Task: estimate the BLYP+D3(BJ) result for Al$_3$Ga$_3$S$_6$TeSe$_2$ [#8] (+3% (001) biaxial strain, out-of-plane dimension fixed).
Answer: m$_e$* 0.30 m_0

Q: What does TPSS give for marcasite FeS2 [Pnnm] (+2.4% uniaxial strain along [010], other dimensions held)?
A: The m$_e$* is 1.58 m_0.

Q: What does r²SCAN give for YZrNO$_2$ [#24]?
A: The m$_e$* is 0.59 m_0.

Q: What does LDA give for cubic Cs$_2$AgBiBr$_6$ (+2.4% (001) biaxial strain, out-of-plane dimension fixed)?
A: The m$_e$* is 0.27 m_0.

Q: What does LDA give for C$_{30}$H$_{12}$S$_4$ [#2] (remark: doubtful)?
A: The m$_e$* is 2.06 m_0.

Q: What does BEEF-vdW give for C10H22 [P-1] (at 2 GPa)?
A: The m$_e$* is 0.84 m_0.

Q: What does GGA-PBEsol give for RbK4CuAs2 [R-3m] (on the lattice of RbK4CuSb2) (remark: doubtful: the gap is so narrow that the bands may be inverted)?
A: The m$_e$* is 0.17 m_0.

Q: What does vdW-DF3-opt2 give for SbCl$_5$ [#14] (P = 1 GPa)?
A: The m$_e$* is 0.78 m_0.

Q: What does HISS give for C$_4$H$_6$N$_4$O$_3$Se$_2$ [#2]?
A: The m$_e$* is 2.38 m_0.

Task: estimate the GGA-PBEsol result for SrHfTeO$_6$ [#149].
Answer: m$_e$* 0.52 m_0

Q: What does HSE06 give for NaLiScSbS$_4$ [#10]?
A: The m$_e$* is 0.49 m_0.

Q: What does mTASK give for B$_7$As$_3$Sb$_4$ [#146] (-3.6% (0001) biaxial strain, out-of-plane dimension fixed)?
A: The m$_e$* is 0.30 m_0.

Task: estimate the rVV10 result for C$_{10}$H$_{10}$Br$_4$N$_2$Zn [#14].
Answer: m$_e$* 3.93 m_0

Q: What does SCC-DFTB+LJ (tight binding) give for C22H12S2 [P21] (at 6 GPa)?
A: The m$_e$* is 4.09 m_0.

Task: estimate the GGA-PBEsol result for BaSc$_2$Te$_4$O$_{12}$ [#2].
Answer: m$_e$* 1.28 m_0

Task: estimate the PBEsol+D3(BJ) result for BaLaNO [R3m].
Answer: m$_e$* 0.69 m_0

Task: estimate the HSE06 result for Ga$_2$ScAlO$_6$ [#12].
Answer: m$_e$* 0.37 m_0

Q: What does r2SCAN+rVV10 give for C$_6$H$_4$ClN$_3$ [#2] (P = 0.5 GPa) (remark: doubtful)?
A: The m$_e$* is 3.35 m_0.

Task: estimate the r2SCAN+SOC result for YS$_2$ [#14].
Answer: m$_e$* 0.37 m_0

Q: What does r²SCAN give for In$_3$Al$_2$P$_3$As$_2$ [#160] (P = 2 GPa) (remark: doubtful)?
A: The m$_e$* is 0.11 m_0.

Q: What does LDA give for KScIn$_2$Br$_6$ [#146] (remark: doubtful)?
A: The m$_e$* is 2.54 m_0.

Task: estimate the SCAN+rVV10 result for LiTaIrAl [#216].
Answer: m$_e$* 0.31 m_0

Task: estimate the r²SCAN result for MgBeMn2Te4 [Cm] (+4.5% uniaxial strain along [010], other dimensions held).
Answer: m$_e$* 2.35 m_0

Task: estimate the HSE06 result for PbCd2SeTe2 [P3m1] (at 2 GPa).
Answer: m$_e$* 0.67 m_0